Computed values

* tetragonal rutile SnO$_{2}$, substitutional zinc on the tin site next to substitutional niobium on the tin site, charge +1, spin 1, about C1 symmetry, nucleus: Nb with 6 O at 1.83 to 2.10 Å, part of the defect, 4.89 Å from the atom with the most spin: DD-PBE0 on HSE06 geometries (remark: not checked against measurements; the sign means little, as η is near 1) quadrupole coupling eQVzz/h of ⁹³Nb -42.5 MHz
* monoclinic HfO2 [P21/c], Nb on Hf's site next to S on O's site, charge -1, spin 1, on the O site with 3 Hf at a mean 2.08 Å, about C1 symmetry, nucleus: Nb with 6 O at 2.16 to 2.25 Å and 1 S at 2.34 Å, part of the defect and with the most spin: DFT-HSE06 (remark: not checked against measurements) quadrupole coupling eQVzz/h of ⁹³Nb 66.7 MHz, field-gradient asymmetry η 0.12
* monoclinic ZrO$_{2}$ [#14], substitutional niobium on the zirconium site next to substitutional germanium on the zirconium site, charge 0, spin 1/2, about C1 symmetry, nucleus: Nb with 7 O at 1.94 to 2.30 Å, part of the defect, 3.88 Å from the atom with the most spin: DFT-HSE06 (remark: not checked against measurements; this charge is never the stable one) quadrupole coupling eQVzz/h of ⁹³Nb -75.5 MHz, field-gradient asymmetry η 0.22
* zinc-blende GaP [#216], substitutional niobium on the gallium site, charge +1, spin 1/2, about D2d symmetry, nucleus: Nb with 4 P at 2.42 Å, part of the defect and with the most spin: PBEsol on HSE06 geometries (remark: not checked against measurements) quadrupole coupling eQVzz/h of ⁹³Nb -40.8 MHz